Simulation summary

- Mn5Ni in P-62m: DFT-r2SCAN elastic constant C33 551.8 GPa, elastic constant C44 121.1 GPa, Poisson's ratio (Hill average) 0.337, longitudinal speed of sound in a polycrystal 7.095 km/s, transverse speed of sound in a polycrystal 3.514 km/s, elastic Debye temperature 538.9 K
- HfVIr6 in Fm-3m, No. 225: DFT-r2SCAN volume 14.6 Å³ per atom
- NbMo in Pm-3m, No. 221: DFT-PBEsol (remark: without LO-TO splitting) top optical phonon 257 cm⁻¹
- V2Ta3Nb2C7 in R3m, No. 160: DFT-r2SCAN energy of formation -0.65 eV per atom
- Ti5VAg8 in Cmmm, -2.4% biaxial strain in the (001) plane: DFT-PBEsol (remark: not the ground state) lattice constant a 4.521 Å, lattice constant b 20.75 Å, lattice constant c 4.699 Å, density 8.686 g/cm³, mean distance to the nearest neighbour 2.690 Å, shortest distance from Ti to its first shell of neighbours 2.677 Å
- Ti2GaN in P63/mmc, +0.8% uniaxial strain along [1-100]: r2SCAN+SOC calculated band gap 0.00 eV
- Sr2BiSbO2Te3 in Cm, No. 8: SevenNet-l3i5 (machine-learned potential) energy of formation -1.38 eV per atom
- SnTe2 in Pa-3, No. 205: DFT-r2SCAN volume 36.6 Å³ per atom
- ZnCoS2 in P-4m2, No. 115: DFT (LDA) largest spin moment on one atom 1.235 μB
- C16H10ZnN4O2 in P-1, No. 2, 2 GPa: rVV10 hole mass (harmonic mean over directions) 1.966 m_e
- α-oxygen (O), 3 GPa: r2SCAN+D3(BJ) net moment 1.00 μB per atom
- Ca2CoO3Br in P4/nmm, No. 129: rVV10 energy of formation -2.28 eV per atom
- Al2Ru in P4/mmm, No. 123: DFT-r2SCAN energy of formation -0.56 eV per atom
- Ba6Mn2N6O in R-3, No. 148: DFT (LDA) (remark: doubtful: it includes the strain energy of another functional's geometry) energy of formation -1.24 eV per atom
- Sn3P4 in P-43m, No. 215, (111)-plane biaxial strain: -0.8%: mBJ onset of strong absorption (10 per μm) 1.931 eV, reflectance at 589 nm 39.12 %, refractive index at 589 nm 4.220, extinction coefficient at 589 nm 0.693, refractive index at 193 nm 1.327, extinction coefficient at 193 nm 2.556
- TaVSi in P4/nmm, No. 129: DFT (LDA) (remark: doubtful: it includes the strain energy of another functional's geometry) energy of formation -0.59 eV per atom
- TaMn2Ga in P4/mmm: vdW-DF-cx net moment 0.52 μB per atom
- RbK4CuAs2 in R-3m, No. 166, cell parameters taken from RbK4CuSb2: DFT-HSE06 calculated band gap 0.76 eV
- InB3AsSb3 in Amm2, No. 38: TM calculated band gap 0.00 eV
- Fe5CoNi4 in Cmmm, No. 65: DFT-PBEsol (remark: doubtful) spin polarisation near the Fermi level -49.77 %
- Co4AgAl5 in P4/mmm: DFT-HSE06 (remark: doubtful) energy of formation -0.41 eV per atom
- GaAl4AsSb4 in R3m, No. 160: PET-OMAD-S (machine-learned potential) shear modulus (Hill average) 28.93 GPa, Young's modulus (Hill average) 73.27 GPa, elastic constant C11 94.97 GPa, elastic constant C12 31.84 GPa, elastic constant C13 28.23 GPa, elastic constant C33 103.5 GPa
- Cr2MoVN4 in P3m1, No. 156, ordering with P3m1 symmetry, 4% of pairs unlike: DFT-r2SCAN volume 8.7 Å³ per atom
- Rb3NaAu2Bi2 in Pm, No. 6: PET-MAD-S 1.6 (machine-learned potential) energy of formation -0.48 eV per atom